Relaxed structures from a DFT study of Ni substituting for Si at the coincidence interface of Si-terminated NiSi2(111) with O-terminated α-quartz SiO2(0001)

They can include metastable forms and reference structures, such as a clean host or a free molecule. Learned potentials proposed many of the starting structures, and made any amorphous part.

A slab (Ni38O48Si93), relaxed in r2SCAN with the first 33 atoms held:
179
Lattice="9.52 3.2978 0 -7.616 6.5957 0 0 0 39.83" pbc="T T F"
Si -4.753 6.442 14.971
Si -0.022 7.899 14.964
Si -1.244 3.285 15.147
Si 3.394 4.51 15.31
O 3.27 1.289 15.575
O 0.032 6.485 15.743
O -1.68 4.636 15.944
O 0.027 9.118 16.041
O -0.311 2.35 16.1
O 2.839 5.8 16.13
O -5.038 5.407 16.185
O 3.867 3.497 16.533
Si -0.934 5.776 16.896
Si 3.783 1.877 17.036
Si 0.15 2.378 17.685
Si 2.154 5.787 17.652
Si 0.15 8.963 17.681
Si -5.512 5.615 17.757
Si 5.957 5.669 17.897
Ni -1.815 7.686 18.267
Ni 2.075 1.288 18.502
Ni 4.016 4.518 18.508
Ni 0.282 4.607 18.478
Ni 7.779 4.514 18.612
Ni 2.062 7.893 18.561
Ni -3.65 4.499 18.675
Si 0.188 0.184 19.118
Si 5.871 3.309 19.104
Si 3.953 6.721 19.136
Si 2.116 3.443 19.202
Si -1.652 3.479 19.181
Si -3.659 6.703 19.183
Si 0.157 6.785 19.164
O 6.502 5.014 6.5
O -1.658 6.461 6.521
O 3.002 8.059 6.524
O 1.877 3.202 6.596
O 7.268 3.974 7.471
O 2.552 2.156 7.624
O 3.384 6.952 7.633
O -1.051 5.495 7.662
Si 6.281 5.104 8.098
Si -2.123 6.654 8.059
Si 2.555 8.285 8.062
Si 1.558 3.318 8.178
O -3.595 6.275 8.535
O 1.027 8.228 8.507
O 0.139 2.887 8.774
O 4.912 4.626 8.767
O -2.546 2.989 8.959
O -6.209 6.034 9.015
O -1.571 7.862 8.974
O 2.231 4.48 9.079
Si -0.125 8.194 9.629
Si -1.129 3.17 9.733
Si -4.75 6.304 9.656
Si 3.674 4.712 9.793
O -0.962 4.66 10.333
O 2.785 1.157 10.362
O 7.36 3.017 10.398
O 3.715 6.164 10.496
O -4.417 5.135 10.734
O 0.255 7.017 10.676
O 3.826 3.552 10.915
O -1.154 2.108 10.953
Si -0.33 5.7 11.401
Si 3.156 2.212 11.525
Si 4.391 7.212 11.525
Si 7.906 3.993 11.573
O 9.209 3.338 12.249
O 1.779 2.589 12.299
O 0.895 5.06 12.251
O -1.572 6.13 12.329
O 3.194 7.81 12.407
O 4.249 1.549 12.497
O 5.472 6.486 12.48
O 6.725 4.205 12.673
Si 1.129 3.764 13.207
Si 2.364 8.911 13.216
Si -2.461 7.067 13.276
Si 5.929 5.335 13.523
O -0.341 3.455 13.807
O 1.261 8.06 14.027
O -3.474 6.051 14.055
O -6.126 6.488 14.112
O -1.446 7.939 14.194
O 4.628 4.768 14.309
O 2.151 3.992 14.434
O -2.62 2.598 14.682
Si -1.746 7.786 20.621
Si 0.225 4.539 20.741
Si 4.001 4.475 20.738
Si 2.103 1.246 20.753
Si 7.813 4.529 20.817
Si 2.093 7.834 20.787
Si -3.569 4.55 20.856
Ni 5.903 3.384 21.529
Ni 4.016 6.693 21.526
Ni 0.201 0.142 21.586
Ni -1.669 3.425 21.603
Ni 2.107 3.434 21.613
Ni -3.621 6.738 21.602
Ni 0.173 6.742 21.563
Si 0.216 2.326 22.326
Si 4.001 2.323 22.308
Si -5.522 5.61 22.297
Si -1.702 5.636 22.305
Si 2.088 5.639 22.284
Si 5.922 5.606 22.279
Si 0.195 8.929 22.29
Si 5.894 3.422 23.848
Si 0.198 0.134 23.899
Si -1.689 3.428 23.899
Si 2.111 3.427 23.903
Si -3.612 6.707 23.893
Si 0.197 6.742 23.87
Si 4.008 6.713 23.856
Ni 4.006 2.305 24.64
Ni -5.516 5.59 24.646
Ni -1.692 5.622 24.633
Ni 2.102 5.648 24.626
Ni 5.907 5.626 24.619
Ni 0.182 8.95 24.622
Ni 0.211 2.331 24.665
Si 2.1 1.183 25.416
Si -3.6 4.52 25.419
Si 0.229 4.542 25.42
Si 4.001 4.526 25.356
Si 7.797 4.555 25.419
Si -1.698 7.814 25.399
Si 2.082 7.831 25.419
Si 3.991 2.244 26.965
Si 0.197 2.331 26.993
Si -1.643 5.618 26.968
Si 2.212 5.698 27.05
Si 5.816 5.688 27.044
Si 0.153 8.971 26.956
Si -5.52 5.475 27.08
Ni 4.012 4.394 27.603
Ni 2.066 1.158 27.693
Ni 0.269 4.543 27.706
Ni -3.483 4.576 27.701
Ni 7.79 4.583 27.707
Ni -1.692 7.792 27.696
Ni 1.962 7.894 27.695
Si 5.912 3.409 28.416
Si 0.14 0.144 28.525
Si 2.131 3.382 28.452
Si -1.65 3.458 28.527
Si -3.619 6.712 28.497
Ni 4.006 6.715 28.541
Si 0.19 6.714 28.552
Si 4.069 4.714 29.899
Si 2.079 1.196 30.045
Si 2.132 7.784 30.016
Si -3.753 4.343 30.071
Si 0.248 4.55 30.074
Si 7.754 4.525 30.111
Si -1.745 7.795 30.062
Ni 5.825 3.372 30.625
Ni 2.166 3.428 30.682
Ni 0.184 0.113 30.798
Ni -1.552 3.438 30.786
Ni -3.674 6.647 30.758
Ni 0.158 6.747 30.852
Ni 3.762 6.64 31.032
Si 3.945 2.183 31.532
Si -1.748 5.655 31.524
Ni 5.982 5.704 31.549
Si -5.568 5.584 31.6
Si 0.147 8.931 31.591
Si 0.352 2.282 31.719
Si 1.891 5.526 31.807
Ni 4.07 4.305 32.254
Si 6.27 3.76 32.909
Si -1.591 2.217 33.066
Si -2.73 4.151 33.057
Si 2.011 3.551 33.157
Si 4.49 6.746 33.166

A slab (Ni38O48Si93), relaxed in r2SCAN with the first 33 atoms held:
179
Lattice="9.52 3.2978 0 -7.616 6.5957 0 0 0 39.83" pbc="T T F"
Si -4.753 6.442 14.971
Si -0.022 7.899 14.964
Si -1.244 3.285 15.147
Si 3.394 4.51 15.31
O 3.27 1.289 15.575
O 0.032 6.485 15.743
O -1.68 4.636 15.944
O 0.027 9.118 16.041
O -0.311 2.35 16.1
O 2.839 5.8 16.13
O -5.038 5.407 16.185
O 3.867 3.497 16.533
Si -0.934 5.776 16.896
Si 3.783 1.877 17.036
Si 0.15 2.378 17.685
Si 2.154 5.787 17.652
Si 0.15 8.963 17.681
Si -5.512 5.615 17.757
Si 5.957 5.669 17.897
Ni -1.815 7.686 18.267
Ni 2.075 1.288 18.502
Ni 4.016 4.518 18.508
Ni 0.282 4.607 18.478
Ni 7.779 4.514 18.612
Ni 2.062 7.893 18.561
Ni -3.65 4.499 18.675
Si 0.188 0.184 19.118
Si 5.871 3.309 19.104
Si 3.953 6.721 19.136
Si 2.116 3.443 19.202
Si -1.652 3.479 19.181
Si -3.659 6.703 19.183
Si 0.157 6.785 19.164
O 6.504 5.012 6.501
O -1.658 6.462 6.522
O 3.001 8.061 6.524
O 1.877 3.202 6.596
O 7.269 3.973 7.473
O 2.552 2.156 7.624
O 3.385 6.953 7.632
O -1.05 5.496 7.663
Si 6.282 5.103 8.1
Si -2.123 6.655 8.06
Si 2.555 8.285 8.063
Si 1.559 3.319 8.178
O -3.595 6.275 8.536
O 1.028 8.226 8.508
O 0.14 2.887 8.775
O 4.912 4.625 8.767
O -2.546 2.988 8.959
O -6.209 6.034 9.017
O -1.571 7.862 8.975
O 2.232 4.48 9.079
Si -0.125 8.194 9.63
Si -1.129 3.171 9.733
Si -4.75 6.304 9.656
Si 3.674 4.712 9.793
O -0.962 4.66 10.334
O 2.785 1.158 10.362
O 7.361 3.018 10.398
O 3.717 6.164 10.496
O -4.417 5.136 10.735
O 0.254 7.018 10.678
O 3.826 3.552 10.916
O -1.152 2.109 10.953
Si -0.329 5.7 11.402
Si 3.157 2.211 11.525
Si 4.391 7.213 11.525
Si 7.906 3.994 11.574
O 1.78 2.588 12.3
O 9.208 3.34 12.251
O 0.896 5.059 12.251
O -1.572 6.129 12.331
O 3.193 7.81 12.405
O 4.25 1.548 12.496
O 5.471 6.488 12.483
O 6.725 4.207 12.672
Si 1.129 3.764 13.208
Si 2.363 8.912 13.216
Si -2.461 7.067 13.276
Si 5.929 5.336 13.523
O -0.341 3.454 13.807
O 1.261 8.06 14.028
O -3.474 6.051 14.056
O -6.125 6.487 14.112
O -1.446 7.94 14.194
O 4.628 4.768 14.309
O 2.151 3.992 14.434
O -2.62 2.598 14.683
Si -1.749 7.788 20.622
Si 0.225 4.543 20.742
Si 4.003 4.477 20.739
Si 2.099 1.251 20.751
Si 7.812 4.534 20.82
Si 2.094 7.833 20.786
Si -3.571 4.556 20.856
Ni 5.905 3.385 21.532
Ni 4.019 6.696 21.524
Ni 0.198 0.139 21.577
Ni -1.67 3.434 21.603
Ni 2.108 3.44 21.613
Ni -3.631 6.745 21.6
Ni 0.172 6.749 21.561
Si 0.215 2.324 22.312
Si 4.002 2.327 22.315
Si -5.526 5.613 22.302
Si -1.707 5.649 22.299
Si 2.089 5.647 22.282
Si 5.923 5.607 22.281
Si 0.195 8.932 22.301
Si 0.191 0.127 23.893
Si -1.694 3.434 23.901
Si 2.112 3.43 23.904
Si 5.894 3.421 23.856
Si -3.623 6.714 23.894
Si 4.008 6.718 23.857
Si 0.194 6.75 23.871
Ni 0.209 2.317 24.632
Ni 4.009 2.307 24.648
Ni -1.701 5.642 24.617
Ni 5.905 5.624 24.615
Ni 2.102 5.659 24.618
Ni 0.181 8.95 24.637
Ni -5.528 5.592 24.656
Si 2.094 1.193 25.42
Si -3.595 4.524 25.413
Si 0.217 4.537 25.373
Si 3.994 4.532 25.363
Si 7.799 4.56 25.423
Si -1.698 7.823 25.431
Si 2.073 7.829 25.447
Si 0.196 2.335 26.968
Si 3.976 2.255 26.983
Si -1.63 5.642 26.963
Si 2.202 5.707 27.048
Si 0.159 8.971 26.984
Si -5.523 5.471 27.086
Si 5.811 5.698 27.053
Ni 3.985 4.395 27.602
Ni 0.277 4.532 27.592
Ni 2.062 1.168 27.7
Ni -3.467 4.586 27.68
Ni 7.793 4.61 27.701
Ni -1.677 7.819 27.74
Ni 1.953 7.88 27.738
Si 0.15 0.152 28.508
Si 2.045 3.425 28.528
Si 5.899 3.45 28.455
Si -3.602 6.728 28.481
Ni 4.005 6.722 28.544
Si -1.579 3.528 28.626
Si 0.192 6.595 28.644
Si 3.941 4.676 29.863
Si 2.112 1.186 30.05
Si -3.818 4.417 29.978
Si 7.8 4.482 30.025
Ni 0.116 4.562 30.103
Si 2.18 7.805 30.055
Si -1.732 7.863 30.095
Ni 5.825 3.496 30.686
Ni -3.619 6.647 30.731
Ni 0.217 0.15 30.782
Ni 2.222 3.346 30.758
Ni -1.883 3.307 30.882
Ni 0.172 6.918 30.894
Ni 3.852 6.626 31.062
Si -1.641 5.564 31.376
Si 4.005 2.169 31.529
Si 0.209 2.423 31.54
Si 1.854 5.55 31.54
Si -5.53 5.631 31.631
Si 0.152 9.041 31.622
Si 5.829 5.662 31.72
Ni 4.049 4.292 32.261
Si -1.592 2.236 33.145
Si 6.27 3.637 33.148
Si 1.844 3.778 33.094
Si -2.669 4.266 33.105
Si 4.402 7.164 33.319

A slab (Ni38O48Si93), relaxed in r2SCAN with the first 33 atoms held:
179
Lattice="9.52 3.2978 0 -7.616 6.5957 0 0 0 39.83" pbc="T T F"
Si -4.753 6.442 14.971
Si -0.022 7.899 14.964
Si -1.244 3.285 15.147
Si 3.394 4.51 15.31
O 3.27 1.289 15.575
O 0.032 6.485 15.743
O -1.68 4.636 15.944
O 0.027 9.118 16.041
O -0.311 2.35 16.1
O 2.839 5.8 16.13
O -5.038 5.407 16.185
O 3.867 3.497 16.533
Si -0.934 5.776 16.896
Si 3.783 1.877 17.036
Si 0.15 2.378 17.685
Si 2.154 5.787 17.652
Si 0.15 8.963 17.681
Si -5.512 5.615 17.757
Si 5.957 5.669 17.897
Ni -1.815 7.686 18.267
Ni 2.075 1.288 18.502
Ni 4.016 4.518 18.508
Ni 0.282 4.607 18.478
Ni 7.779 4.514 18.612
Ni 2.062 7.893 18.561
Ni -3.65 4.499 18.675
Si 0.188 0.184 19.118
Si 5.871 3.309 19.104
Si 3.953 6.721 19.136
Si 2.116 3.443 19.202
Si -1.652 3.479 19.181
Si -3.659 6.703 19.183
Si 0.157 6.785 19.164
O 6.503 5.013 6.5
O -1.658 6.46 6.521
O 3.003 8.062 6.523
O 1.876 3.203 6.595
O 7.269 3.974 7.472
O 2.552 2.157 7.623
O 3.387 6.955 7.632
O -1.05 5.495 7.662
Si 6.282 5.103 8.098
Si -2.122 6.654 8.059
Si 2.556 8.287 8.062
Si 1.559 3.319 8.177
O -3.594 6.275 8.535
O 1.029 8.227 8.506
O 0.14 2.888 8.774
O 4.912 4.626 8.766
O -2.546 2.989 8.958
O -6.208 6.036 9.016
O -1.57 7.863 8.972
O 2.232 4.481 9.078
Si -0.124 8.194 9.628
Si -1.129 3.171 9.732
Si -4.749 6.305 9.656
Si 3.674 4.713 9.792
O -0.963 4.66 10.333
O 2.786 1.159 10.361
O 7.362 3.017 10.397
O 3.717 6.165 10.494
O -4.418 5.137 10.735
O 0.254 7.018 10.675
O 3.826 3.553 10.915
O -1.153 2.109 10.952
Si -0.33 5.7 11.401
Si 3.157 2.213 11.525
Si 4.39 7.213 11.525
Si 7.906 3.993 11.573
O 1.779 2.589 12.299
O 9.208 3.34 12.251
O 0.894 5.061 12.251
O -1.573 6.131 12.328
O 3.193 7.81 12.406
O 4.249 1.55 12.497
O 5.471 6.487 12.482
O 6.724 4.206 12.671
Si 1.129 3.765 13.207
Si 2.363 8.911 13.216
Si -2.461 7.068 13.275
Si 5.928 5.336 13.523
O -0.341 3.455 13.808
O 1.261 8.06 14.027
O -3.474 6.052 14.055
O -6.125 6.487 14.112
O -1.446 7.939 14.194
O 4.629 4.768 14.309
O 2.152 3.993 14.433
O -2.62 2.598 14.682
Si -1.745 7.79 20.621
Si 0.227 4.539 20.741
Si 4.001 4.476 20.738
Si 2.101 1.247 20.752
Si 7.813 4.536 20.817
Si 2.095 7.837 20.787
Si -3.57 4.551 20.856
Ni 5.905 3.391 21.53
Ni 4.015 6.692 21.529
Ni 0.196 0.146 21.587
Ni -1.667 3.433 21.608
Ni 2.107 3.436 21.618
Ni -3.62 6.74 21.596
Ni 0.175 6.743 21.558
Si 0.215 2.33 22.329
Si 4.004 2.323 22.305
Si -5.524 5.614 22.288
Si -1.701 5.644 22.311
Si 2.086 5.641 22.29
Si 5.925 5.611 22.283
Si 0.193 8.929 22.291
Si 0.182 0.136 23.898
Si -1.686 3.439 23.905
Si 2.111 3.429 23.906
Si 5.892 3.429 23.85
Si -3.614 6.706 23.886
Si 0.197 6.742 23.867
Si 4.003 6.716 23.858
Ni 4.013 2.298 24.635
Ni -5.53 5.597 24.626
Ni -1.687 5.637 24.645
Ni 5.912 5.638 24.626
Ni 2.095 5.652 24.636
Ni 0.168 8.938 24.623
Ni 0.211 2.334 24.668
Si 4.002 4.524 25.34
Si 2.102 1.185 25.408
Si -3.608 4.539 25.402
Si 0.226 4.543 25.44
Si 7.798 4.546 25.412
Si -1.703 7.821 25.441
Si 2.075 7.839 25.423
Si 3.992 2.244 26.962
Si 0.196 2.333 26.995
Si -1.634 5.649 26.981
Si 5.795 5.712 27.048
Si 0.136 8.966 26.967
Si -5.534 5.489 27.051
Si 2.199 5.719 27.059
Ni 3.994 4.386 27.568
Ni 2.071 1.163 27.686
Ni 0.252 4.54 27.737
Ni -3.502 4.634 27.669
Ni 7.79 4.564 27.687
Ni 1.956 7.923 27.701
Ni -1.705 7.811 27.769
Si -1.702 3.444 28.477
Si 2.124 3.403 28.504
Si 5.892 3.445 28.477
Ni 3.969 6.717 28.52
Si 0.159 0.144 28.565
Si -3.613 6.74 28.579
Si 0.206 6.725 28.592
Si 3.975 4.722 29.815
Si 2.122 1.235 29.955
Si -3.69 4.542 29.999
Si 2.283 7.731 30.036
Si 0.154 4.514 30.102
Si 7.857 4.471 30.057
Si -1.67 7.848 30.154
Ni -1.806 3.336 30.702
Ni 5.885 3.513 30.696
Ni 2.07 3.483 30.758
Ni 0.226 0.091 30.853
Ni -3.577 6.749 30.885
Ni 0.252 6.699 30.884
Ni 4.15 6.721 30.987
Si -1.716 5.52 31.619
Si 0.159 8.951 31.602
Si 0.106 2.371 31.763
Si -5.519 5.569 31.769
Ni 4.053 4.494 32.044
Si 2.004 5.653 32.04
Si 4.181 2.212 32.083
Ni 2.096 1.275 32.155
Si 6.018 5.672 32.322
Si 6.057 3.307 33.118
Si -1.558 3.582 33.116
Si 2.165 3.435 33.168
Si 3.891 6.753 33.279

A slab (Ni37O48Si94), relaxed in r2SCAN with the first 33 atoms held:
179
Lattice="9.52 3.2978 0 -7.616 6.5957 0 0 0 39.83" pbc="T T F"
Si -4.753 6.442 14.971
Si -0.022 7.899 14.964
Si -1.244 3.285 15.147
Si 3.394 4.51 15.31
O 3.27 1.289 15.575
O 0.032 6.485 15.743
O -1.68 4.636 15.944
O 0.027 9.118 16.041
O -0.311 2.35 16.1
O 2.839 5.8 16.13
O -5.038 5.407 16.185
O 3.867 3.497 16.533
Si -0.934 5.776 16.896
Si 3.783 1.877 17.036
Si 0.15 2.378 17.685
Si 2.154 5.787 17.652
Si 0.15 8.963 17.681
Si -5.512 5.615 17.757
Si 5.957 5.669 17.897
Ni -1.815 7.686 18.267
Ni 2.075 1.288 18.502
Ni 4.016 4.518 18.508
Ni 0.282 4.607 18.478
Ni 7.779 4.514 18.612
Ni 2.062 7.893 18.561
Ni -3.65 4.499 18.675
Si 0.188 0.184 19.118
Si 5.871 3.309 19.104
Si 3.953 6.721 19.136
Si 2.116 3.443 19.202
Si -1.652 3.479 19.181
Si -3.659 6.703 19.183
Si 0.157 6.785 19.164
O 6.502 5.01 6.501
O -1.656 6.465 6.52
O 3.002 8.054 6.523
O 1.873 3.21 6.593
O 7.27 3.973 7.475
O 2.549 2.161 7.618
O 3.389 6.95 7.633
O -1.05 5.496 7.659
Si 6.281 5.103 8.1
Si -2.12 6.656 8.059
Si 2.557 8.282 8.062
Si 1.558 3.323 8.175
O -3.593 6.278 8.533
O 1.031 8.22 8.51
O 0.139 2.891 8.774
O 4.912 4.625 8.768
O -2.547 2.991 8.957
O -6.207 6.034 9.012
O -1.568 7.862 8.975
O 2.232 4.482 9.078
Si -0.122 8.193 9.631
Si -1.13 3.174 9.731
Si -4.749 6.306 9.653
Si 3.674 4.713 9.794
O -0.964 4.663 10.332
O 2.784 1.16 10.357
O 7.365 3.018 10.396
O 3.718 6.165 10.495
O -4.416 5.138 10.732
O 0.253 7.02 10.682
O 3.824 3.553 10.917
O -1.153 2.112 10.951
Si -0.328 5.698 11.403
Si 3.158 2.209 11.524
Si 4.389 7.217 11.523
Si 7.904 3.997 11.572
O 0.899 5.053 12.246
O 1.782 2.582 12.304
O 9.204 3.347 12.257
O -1.567 6.122 12.339
O 3.188 7.817 12.397
O 4.255 1.543 12.489
O 5.467 6.495 12.486
O 6.718 4.211 12.665
Si 1.13 3.761 13.207
Si 2.361 8.915 13.216
Si -2.459 7.065 13.276
Si 5.926 5.34 13.522
O -0.34 3.454 13.808
O 1.261 8.059 14.027
O -3.474 6.052 14.055
O -6.125 6.487 14.112
O -1.446 7.941 14.194
O 4.628 4.77 14.309
O 2.151 3.992 14.434
O -2.619 2.598 14.68
Si -1.743 7.789 20.621
Si 0.226 4.539 20.741
Si 4.002 4.475 20.738
Si 2.101 1.246 20.753
Si 7.814 4.536 20.818
Si 2.096 7.833 20.787
Si -3.57 4.547 20.856
Ni 5.908 3.391 21.529
Ni 4.016 6.688 21.532
Ni 0.196 0.142 21.583
Ni -1.669 3.432 21.61
Ni 2.105 3.436 21.617
Ni -3.618 6.736 21.591
Ni 0.177 6.743 21.558
Si 0.213 2.326 22.327
Si 4.005 2.322 22.294
Si -5.523 5.612 22.285
Si -1.698 5.643 22.31
Si 2.086 5.641 22.294
Si 5.926 5.608 22.291
Si 0.193 8.927 22.294
Si 5.894 3.425 23.849
Si 0.18 0.13 23.895
Si -1.685 3.436 23.908
Si 2.109 3.428 23.905
Si -3.61 6.701 23.88
Si 0.199 6.74 23.864
Si 4.004 6.71 23.862
Ni 4.012 2.296 24.616
Ni -5.527 5.594 24.622
Ni -1.682 5.637 24.644
Ni 2.095 5.65 24.646
Ni 5.914 5.63 24.641
Ni 0.169 8.934 24.63
Ni 0.208 2.325 24.665
Si 4.001 4.512 25.347
Si 2.105 1.184 25.398
Si -3.604 4.538 25.401
Si 0.225 4.533 25.434
Si 7.799 4.539 25.425
Si -1.709 7.821 25.433
Si 2.08 7.84 25.427
Si 3.995 2.237 26.939
Si 0.197 2.321 26.986
Si -5.528 5.483 27.039
Si -1.635 5.65 26.973
Si 0.143 8.962 26.972
Si 2.206 5.711 27.066
Si 5.798 5.703 27.06
Ni 3.994 4.36 27.578
Ni 2.082 1.161 27.672
Ni 0.243 4.523 27.733
Ni -3.498 4.639 27.666
Ni 7.804 4.553 27.71
Ni 1.967 7.925 27.715
Ni -1.718 7.815 27.765
Si -1.712 3.438 28.48
Si 2.111 3.406 28.502
Si 5.904 3.443 28.497
Si 0.195 6.725 28.55
Ni 3.968 6.702 28.498
Si 0.183 0.15 28.57
Si -3.616 6.74 28.584
Si 3.964 4.64 29.815
Si 2.13 1.296 29.938
Si -3.661 4.568 29.983
Si 2.352 7.707 30.021
Si 7.897 4.46 30.081
Si 0.108 4.555 30.081
Si -1.66 7.882 30.13
Ni -1.835 3.339 30.714
Ni 5.908 3.544 30.74
Ni 1.986 3.526 30.768
Ni 0.238 6.746 30.833
Ni 4.304 6.564 30.944
Ni -7.278 6.706 30.9
Ni -3.591 6.776 30.921
Si -1.704 5.525 31.636
Si 0.237 8.964 31.613
Si 0.114 2.424 31.739
Si 2.113 5.761 31.712
Si -5.477 5.293 31.835
Si 4.406 2.17 32.097
Ni 3.945 4.372 32.08
Si 2.188 0.928 32.359
Si 5.984 5.591 32.432
Si -1.591 3.573 33.133
Si 2.195 3.193 33.201
Si 6.245 3.258 33.181
Si 3.831 6.612 33.301

A slab (Ni38O48Si93), relaxed in r2SCAN with the first 33 atoms held:
179
Lattice="9.52 3.2978 0 -7.616 6.5957 0 0 0 39.83" pbc="T T F"
Si -4.753 6.442 14.971
Si -0.022 7.899 14.964
Si -1.244 3.285 15.147
Si 3.394 4.51 15.31
O 3.27 1.289 15.575
O 0.032 6.485 15.743
O -1.68 4.636 15.944
O 0.027 9.118 16.041
O -0.311 2.35 16.1
O 2.839 5.8 16.13
O -5.038 5.407 16.185
O 3.867 3.497 16.533
Si -0.934 5.776 16.896
Si 3.783 1.877 17.036
Si 0.15 2.378 17.685
Si 2.154 5.787 17.652
Si 0.15 8.963 17.681
Si -5.512 5.615 17.757
Si 5.957 5.669 17.897
Ni -1.815 7.686 18.267
Ni 2.075 1.288 18.502
Ni 4.016 4.518 18.508
Ni 0.282 4.607 18.478
Ni 7.779 4.514 18.612
Ni 2.062 7.893 18.561
Ni -3.65 4.499 18.675
Si 0.188 0.184 19.118
Si 5.871 3.309 19.104
Si 3.953 6.721 19.136
Si 2.116 3.443 19.202
Si -1.652 3.479 19.181
Si -3.659 6.703 19.183
Si 0.157 6.785 19.164
O 6.503 5.011 6.5
O -1.656 6.466 6.52
O 3.001 8.061 6.522
O 1.878 3.206 6.595
O 7.27 3.973 7.473
O 2.553 2.159 7.622
O 3.387 6.954 7.63
O -1.049 5.498 7.66
Si 6.282 5.104 8.098
Si -2.121 6.657 8.059
Si 2.556 8.286 8.061
Si 1.56 3.321 8.176
O -3.594 6.278 8.533
O 1.029 8.225 8.508
O 0.14 2.89 8.773
O 4.913 4.626 8.767
O -2.546 2.991 8.955
O -6.208 6.035 9.014
O -1.569 7.864 8.975
O 2.233 4.482 9.078
Si -0.123 8.195 9.63
Si -1.129 3.174 9.73
Si -4.749 6.306 9.654
Si 3.675 4.713 9.793
O -0.963 4.663 10.331
O 2.785 1.159 10.36
O 7.364 3.019 10.397
O 3.718 6.165 10.495
O -4.416 5.137 10.732
O 0.254 7.02 10.679
O 3.826 3.553 10.915
O -1.153 2.112 10.951
Si -0.329 5.7 11.401
Si 3.158 2.211 11.524
Si 4.389 7.217 11.523
Si 7.903 3.998 11.573
O 0.896 5.057 12.249
O 1.781 2.587 12.301
O 9.203 3.347 12.258
O -1.57 6.127 12.332
O 3.187 7.818 12.396
O 4.252 1.547 12.493
O 5.466 6.495 12.487
O 6.718 4.212 12.665
Si 1.13 3.763 13.207
Si 2.361 8.915 13.216
Si -2.46 7.067 13.276
Si 5.926 5.34 13.523
O -0.34 3.455 13.808
O 1.262 8.059 14.028
O -3.474 6.052 14.055
O -6.125 6.487 14.112
O -1.446 7.94 14.194
O 4.628 4.769 14.309
O 2.151 3.993 14.434
O -2.619 2.598 14.681
Si -1.744 7.787 20.621
Si 0.226 4.539 20.742
Si 4.002 4.473 20.737
Si 2.106 1.242 20.753
Si 7.818 4.533 20.818
Si 2.096 7.832 20.789
Si -3.572 4.545 20.856
Ni 5.91 3.389 21.518
Ni 4.014 6.686 21.53
Ni 0.203 0.141 21.586
Ni -1.671 3.43 21.602
Ni 2.106 3.433 21.61
Ni -3.617 6.731 21.598
Ni 0.176 6.743 21.563
Si 0.213 2.329 22.324
Si 4.009 2.322 22.292
Si -5.52 5.605 22.293
Si -1.696 5.637 22.315
Si 2.086 5.636 22.293
Si 5.925 5.605 22.285
Si 0.196 8.93 22.291
Si 5.901 3.424 23.839
Si 0.196 0.134 23.898
Si -1.691 3.437 23.899
Si 2.115 3.421 23.899
Si -3.601 6.694 23.889
Si 0.208 6.745 23.872
Si 4.001 6.705 23.861
Ni 4.024 2.295 24.61
Ni -5.517 5.585 24.639
Ni 2.096 5.636 24.643
Ni 5.906 5.625 24.625
Ni 0.182 8.953 24.628
Ni 0.201 2.339 24.656
Ni -1.67 5.632 24.653
Si 2.104 1.193 25.365
Si -3.588 4.524 25.409
Si 4.001 4.508 25.36
Si 7.795 4.557 25.427
Si -1.692 7.823 25.421
Si 2.079 7.827 25.415
Si 0.235 4.535 25.467
Si 4.003 2.234 26.927
Si 0.192 2.33 26.976
Si -1.613 5.635 26.984
Si 5.793 5.686 27.042
Si 0.153 8.972 26.962
Si -5.519 5.451 27.057
Si 2.199 5.68 27.065
Ni 2.078 1.163 27.62
Ni 3.989 4.349 27.605
Ni -3.459 4.591 27.686
Ni 7.787 4.58 27.727
Ni -1.684 7.817 27.745
Ni 1.953 7.88 27.695
Ni 0.26 4.51 27.796
Si 0.175 0.127 28.478
Si 2.122 3.365 28.522
Si 5.902 3.432 28.471
Si -3.607 6.735 28.472
Ni 3.996 6.689 28.468
Si -1.676 3.445 28.556
Si 0.195 6.709 28.581
Si 2.107 1.196 29.871
Si 3.968 4.656 29.86
Si -3.726 4.493 29.98
Si 2.213 7.743 30.014
Si 7.853 4.486 30.059
Si -1.695 7.869 30.11
Si 0.177 4.519 30.179
Ni 5.862 3.488 30.724
Ni -7.393 6.652 30.748
Ni -3.604 6.725 30.734
Ni 2.107 3.437 30.83
Ni -1.73 3.391 30.88
Ni 0.189 6.736 30.881
Ni 4.002 6.7 30.952
Si 4.021 2.316 31.582
Si 2.053 5.624 31.607
Si -1.753 5.668 31.557
Si 5.949 5.654 31.631
Si 0.181 8.96 31.632
Si 0.184 2.233 31.666
Si -5.499 5.559 31.74
Ni 2.131 1.184 32.039
Ni 4.077 4.544 32.216
Si -1.591 2.212 33.227
Si 6.329 3.607 33.169
Si -2.698 4.203 33.15
Si 4.416 6.951 33.297
